Relaxed structures from a DFT study of the reaction Si3H8* → SiH3SiH2SiH2* + H* on Si-terminated tetragonal WSi2(112) precovered with 4.0 N(CH3)2 per nm²

They can include metastable forms and reference structures, such as a clean host or a free molecule. Learned potentials proposed many of the starting structures, and made any amorphous part.

A slab (C10H30N5Si60W24), relaxed in rev-vdW-DF2 with the first 48 atoms held:
129
Lattice="12.8777 0 0 -3.2607 9.6582 0 0 0 30" pbc="T T F"
Si 3.079 3.092 6
Si 9.518 3.092 6
Si -0.154 6.311 6
Si 6.285 6.311 6
Si 3.051 9.531 6
Si 9.49 9.531 6
Si 5.51 2.3 6.67
Si 11.949 2.3 6.67
Si 2.276 5.519 6.67
Si 8.715 5.519 6.67
Si -0.957 8.739 6.67
Si 5.482 8.739 6.67
W 1.479 1.485 7.321
W 7.918 1.485 7.321
W 4.685 4.705 7.321
W 11.124 4.705 7.321
W 1.451 7.924 7.321
W 7.89 7.924 7.321
Si 3.887 0.671 7.973
Si 10.326 0.671 7.973
Si 0.654 3.89 7.973
Si 7.093 3.89 7.973
Si 3.86 7.109 7.973
Si 10.299 7.109 7.973
Si 3.085 3.098 8.643
Si 9.524 3.098 8.643
Si -0.148 6.317 8.643
Si 6.29 6.317 8.643
Si 3.057 9.537 8.643
Si 9.496 9.537 8.643
W 5.493 2.283 9.294
W 11.932 2.283 9.294
W 2.26 5.503 9.294
W 8.699 5.503 9.294
W -0.973 8.722 9.294
W 5.465 8.722 9.294
Si 1.462 1.468 9.946
Si 7.901 1.468 9.946
Si 4.668 4.688 9.946
Si 11.107 4.688 9.946
Si 1.435 7.907 9.946
Si 7.874 7.907 9.946
Si 3.893 0.676 10.616
Si 10.332 0.676 10.616
Si 0.66 3.896 10.616
Si 7.099 3.896 10.616
Si 3.866 7.115 10.616
Si 10.304 7.115 10.616
W 3.082 3.096 11.251
W 9.521 3.103 11.257
W -0.159 6.318 11.253
W 6.288 6.316 11.263
W 3.054 9.54 11.268
W 9.499 9.528 11.267
Si 5.507 2.299 11.881
Si 11.957 2.293 11.888
Si 2.28 5.525 11.878
Si 8.714 5.525 11.868
Si -0.952 8.737 11.884
Si 5.485 8.733 11.89
Si 11.107 4.697 12.737
Si 1.444 1.467 12.795
Si 7.887 1.473 12.768
Si 4.649 4.681 12.79
Si 1.406 7.895 12.804
Si 7.853 7.921 12.779
W 10.342 0.694 13.135
W 0.68 3.92 13.143
W 3.865 7.126 13.146
W 3.908 0.699 13.162
W 7.119 3.915 13.165
W 10.326 7.135 13.174
Si 3.006 3.075 13.85
Si 9.479 3.065 13.843
Si -0.2 6.284 13.863
Si 6.194 6.325 13.878
Si 2.981 9.502 13.872
Si 9.428 9.537 13.883
Si 8.642 5.659 14.322
Si 5.423 2.511 14.513
Si 11.838 2.575 14.505
Si 2.257 5.658 14.512
Si -0.979 8.897 14.517
Si 5.335 9.039 14.513
N 2.264 5.596 16.247
H 7.413 8.254 16.17
N -0.93 8.682 16.25
H 0.931 1.816 16.334
N 11.817 2.507 16.256
N 5.396 2.625 16.252
H 7.303 3.51 16.338
N 5.451 9.015 16.258
H 1.097 9.253 16.341
H 0.508 4.438 16.421
H 3.992 6.786 16.379
H 3.477 1.785 16.5
H 9.984 7.945 16.46
H 6.824 0.216 16.63
H 9.882 3.275 16.587
C -0.004 1.753 16.912
C 6.605 8.413 16.902
C 0.367 8.661 16.913
H 12.616 0.678 17.012
C 10.581 2.544 17.021
C 6.436 3.326 16.988
C 3.31 6.221 17.032
H -1.631 6.822 17.023
H 0.758 7.629 16.989
C -1.919 7.893 16.965
H 10.071 1.562 17.057
C 4.253 2.3 17.084
C 1.29 4.885 17.051
C 4.444 9.506 17.178
H 6.076 4.303 17.368
H 6.353 7.431 17.356
H 3.81 3.217 17.519
H 1.769 4.076 17.634
H 3.901 5.467 17.59
H 6.998 9.063 17.706
H 8.099 0.69 17.781
H 0.804 5.568 17.775
H 2.875 6.914 17.778
H 4.55 1.645 17.925
H 0.186 2.153 17.925
H 6.766 2.727 17.858
H 4.115 8.721 17.885
H 0.288 9.08 17.933
H -2.033 8.274 17.997
H 10.796 2.864 18.057
